Simulation summary

* anatase (TiO₂), (110) surface plane, 5.3 Å film: LDA EA 4.67 eV; vs observed: TiO2 (anatase, I41/amd): electron affinity 4.1 eV (conduction band minimum relative to vacuum)
* MoSTe [P6₃mc], 2D sheet, 1 layer: HSE06@PBE (remark: doubtful) EA 2.95 eV
* CdI2-type HfSe₂, 2D sheet, 3 layers: r2SCAN+D3(BJ) EA 5.00 eV
* rock-salt PbTe [Fm-3m], (001) surface, 19.3 Å film: r2SCAN EA 3.45 eV; vs observed: PbTe (Fm-3m): electron affinity 4.6 eV
* Li₄AgCl₅ (100) [I4/mmm], 5.6 Å film: PBEsol EA 2.80 eV
* LiBSe₂ (112̄0) [P3m1], 5.3 Å film: HSE06@PBE EA 3.62 eV
* w-BN (101̄0), 15.5 Å film: PBEsol EA 2.73 eV; vs observed: BN (cubic, F-43m): electron affinity -0.3 eV
* Pt₂SSe₂Te [P3m1], 2D sheet, 1 layer: PBE+D3(BJ) (remark: doubtful) EA 4.86 eV
* CdHgS2 [Pca21], (100) surface, 3.6 Å film: r2SCAN+D3(BJ) EA 4.02 eV
* Ga2PAs [P3m1], (11-20) surface, 3.9 Å film: PBE+D4 EA 3.66 eV
* Pb4SnSe5 [R-3m], (010) surface, 8.6 Å film: HSE06 EA 3.49 eV
* NaBiS₂ (112̄0) [R3̄m], 6.0 Å film: PBEsol EA 4.03 eV